Task: estimate the DFT (r2SCAN) result for Al substituting for Hf next to Sn substituting for Hf in monoclinic HfO2 (P21/c) (remark: the host may rearrange around Al_Hf–Sn_Hf(+1)).
Answer: (0/+) donor level above the valence band 0.01 eV